Calculated properties

Within GAM, a Cl atom occupying a S lattice site (Cl<sub>S</sub>) (6-fold site) in Ta<sub>3</sub>S<sub>4</sub> [P6<sub>3</sub>/m] (1 out of 16) is found to have a density of states within about 0.4 eV of the Fermi level of 0.339 states/eV per atom.

Sr2Pt4PdGa3 [P-4m2] was studied in r²SCAN+SOC, where its density of states within about 0.4 eV of the Fermi level equals 0.415 states/eV per atom.

Within LAK, a neutral Pd vacancy (site 2 of 3) in Mg4NbPd5 [P4/mmm] (40-atom cell) is found to have a density of states within about 0.4 eV of the Fermi level of 0.403 states/eV per atom.

Within WC, omega-tungsten diboride is found to have a density of states within about 0.4 eV of the Fermi level of 0.273 states/eV per atom.

Within r2SCAN, a Hf atom occupying a Ca lattice site (Hf<sub>Ca</sub>) in CaBa<sub>7</sub> [Fm-3m] (1 out of 4) (remark: doubtful: a missing or small moment may come from starting with too little spin, or none) is found to have a density of states within about 0.4 eV of the Fermi level of 1.708 states/eV per atom.

Pb substituting for Si (4-fold site) in Sr2MgPd4Si3 [P-4m2] (1 in 12) was studied in HSEsol, where its density of states within about 0.4 eV of the Fermi level equals 0.390 states/eV per atom.

Within rVV10, a Ga atom occupying a Co lattice site (Ga<sub>Co</sub>) in Al<sub>4</sub>CoRu<sub>3</sub> [P4/mmm] (1 out of 4) is found to have a density of states within about 0.4 eV of the Fermi level of 0.648 states/eV per atom.

An Al atom occupying a Zn lattice site (Al<sub>Zn</sub>) (6-fold site) in Zn<sub>5</sub>Sr [P6/mmm] (1 out of 30) was studied in PBEsol, where its density of states within about 0.4 eV of the Fermi level equals 0.363 states/eV per atom.

Within r2SCAN, Ni substituting for Co (site 2 of 2) in Rh3Co4 [I4/mmm] (1 in 20) is found to have a density of states within about 0.4 eV of the Fermi level of 1.053 states/eV per atom, a spin polarisation near the Fermi level of -40.80 %, a net spin moment of the cell of 47.71 μB and a largest spin moment on one atom of 2.010 μB.

Within PBEsol, a vanadium atom occupying a Ta lattice site (site 3 of 4) in NbTa<sub>4</sub>N<sub>5</sub> [Cm] (1 out of 12) is found to have a density of states within about 0.4 eV of the Fermi level of 0.108 states/eV per atom.

Within r2SCAN, a Ge atom occupying a Ga lattice site (Ge<sub>Ga</sub>) (next to 4 Bi and 4 Ga) in BiGa<sub>3</sub> [P4mm] (1 out of 24) (remark: doubtful: it relaxed to a cell whose proportions differ from the given one's by over 8%) is found to have a density of states within about 0.4 eV of the Fermi level of 0.421 states/eV per atom.

Within PBEsol, GeSi<sub>8</sub>C<sub>3</sub> [Pmm2] is found to have a density of states within about 0.4 eV of the Fermi level of 0.145 states/eV per atom.

Within PBEsol, Sn<sub>3</sub>AlCu<sub>4</sub>La<sub>2</sub> [P-4m2] is found to have a density of states within about 0.4 eV of the Fermi level of 0.400 states/eV per atom.

A Ca atom occupying a Ba lattice site (Ca<sub>Ba</sub>) (site 2 of 2) in BiSc<sub>2</sub>Ba<sub>3</sub>O<sub>9</sub> [P-3m1] (1 out of 6) was studied in mBEEF, where its density of states within about 0.4 eV of the Fermi level equals 0.622 states/eV per atom.

Within r²SCAN+rVV10, Zr3Ti3CoSe2 [P-62m] is found to have a density of states within about 0.4 eV of the Fermi level of 0.736 states/eV per atom.

Within HSE06, a neutral interstitial H atom (H<sub>i</sub>) in TaTi<sub>3</sub>C<sub>2</sub>N<sub>2</sub> [R-3m] (32 atoms per supercell) is found to have a density of states within about 0.4 eV of the Fermi level of 0.282 states/eV per atom.

Within optB88-vdW, Sb substituting for Sn in Zr6AuSn [Pm-3] (1 in 4) is found to have a density of states within about 0.4 eV of the Fermi level of 0.892 states/eV per atom.

Within HSE06, a neutral Pt vacancy defect (Vac<sub>Pt</sub>) in BiPt<sub>2</sub>Sb [P-6m2] (32 atoms per supercell) is found to have a density of states within about 0.4 eV of the Fermi level of 0.430 states/eV per atom.

Within rVV10, Sb substituting for Se (site 6 of 6) in TiMo2Se6 [P3m1] (1 in 24) is found to have a density of states within about 0.4 eV of the Fermi level of 0.389 states/eV per atom.

Within r2SCAN, an Au atom occupying a Pt lattice site (Au<sub>Pt</sub>) (site 3 of 4) in Sn<sub>2</sub>Pt<sub>9</sub>Hf [P4/mmm] (1 out of 36) is found to have a density of states within about 0.4 eV of the Fermi level of 0.258 states/eV per atom.

Within r²SCAN+SOC, a Sn atom occupying a Sb lattice site (Sn<sub>Sb</sub>) in Sc<sub>4</sub>CSb<sub>2</sub> [I4/mmm] (1 out of 10) is found to have a density of states within about 0.4 eV of the Fermi level of 0.710 states/eV per atom.

A neutral interstitial Li atom (Li<sub>i</sub>) in SnZrS<sub>3</sub>Te [P3m1] (24 atoms per supercell) was studied in HSE06+D3(BJ), where its density of states within about 0.4 eV of the Fermi level equals 0.190 states/eV per atom.

Pt2Cu5 [C2/c] was studied in r2SCAN, where its density of states within about 0.4 eV of the Fermi level equals 0.388 states/eV per atom.

In<sub>3</sub>AuSr<sub>3</sub>Ge<sub>2</sub> [P31m] was studied in EV93, where its density of states within about 0.4 eV of the Fermi level equals 0.251 states/eV per atom.